{"compound": "C14 HfFe2", "system": "+1.5% strain applied along the [0001] axis", "method": "DFT (PBE)", "mean lateral strain ε_lat [%]": -0.386}